Simulation summary

With HSE12s, we obtain for hexagonal Ba₂LaAg₆ (space group P6/mmm) a density of states N(E) averaged over approximately EF ± 0.2 eV of 0.529 states/eV per atom. With r2SCAN+SOC, we obtain for cubic YPdAuIn (space group F-43m) a density of states N(E) averaged over approximately EF ± 0.2 eV of 0.480 states/eV per atom and an average electron speed at the Fermi level of 6.854 10⁵ m/s. Calculations on a film with its surfaces parallel to the (110) planes of PtPdCu₂ (about 8 Å thick, with gold in place of the outermost copper) with DFT (r2SCAN) (remark: doubtful) yield a density of states N(E) averaged over approximately EF ± 0.2 eV of 0.874 states/eV per atom. With DFT (r2SCAN), we obtain for YScPd4Sn2 (space group R-3m) a density of states N(E) averaged over approximately EF ± 0.2 eV of 0.465 states/eV per atom.